First-principles data

crystal  symmetry  system  functional  density of states within about 0.4 eV of the Fermi level [states/eV per atom]
PdZr₂Sb₃  P4̄m2  neutral Sb vacancy (V(Sb)) (5-fold site), calculated in a cell of 24 atoms  HSE  0.395
Ba2SrCa  P4/mmm  Y substituting for Sr, 1 in 8  r²SCAN  1.488